magnesium-doped c-BN (F-43m) (Mg on 3.12% of B sites, 2.7×10²¹ Mg atoms per cm³), periodic dopants in the neutral charge state, lattice vectors of the r2SCAN-relaxed undoped host, spin-orbit effects omitted
functional: r²SCAN
remark: not checked against measurements; its carriers are neither clearly free nor bound
shift of the conduction band minimum on doping, referenced to the host atomic cores: 0.027 eV
Bloch character retained by the conduction band edge: 97 %
magnesium character of the conduction band edge: 2.1 %
difference in conduction band edge energy between spin channels (minority minus majority): 0.010 eV

Zn-doped 4H-SiC (P6₃mc, 3.0×10²¹ cm⁻³, 6.25% of Si sites substituted), periodic supercell, dopant charge state q = 0, h site next to 4 C, undoped r2SCAN cell parameters, site point group 3m, SOC not included
functional: HSE06 on r²SCAN geometries
remark: not checked against measurements; another form is close in energy, and other methods may prefer it; its carriers are neither clearly free nor bound
shift of the conduction band minimum on doping, referenced to the host atomic cores: 0.282 eV
Bloch character retained by the conduction band edge: 93 %
zinc character of the conduction band edge: 2.6 %

InGaZnO₄ (R3m) containing 1.4×10²¹ cm⁻³ of B_Ga defects (11.1% of Ga sites), layered Ga/Zn ordering, periodically repeated neutral impurities of C_s symmetry, r2SCAN lattice of the pure host crystal, spin-orbit coupling not included
functional: HSE06 on r²SCAN geometries
remark: not checked against measurements; another form is close in energy, and other methods may prefer it
shift of the conduction band minimum on doping, referenced to the host atomic cores: -0.034 eV
Bloch character retained by the conduction band edge: 93 %
boron character of the conduction band edge: 1.0 %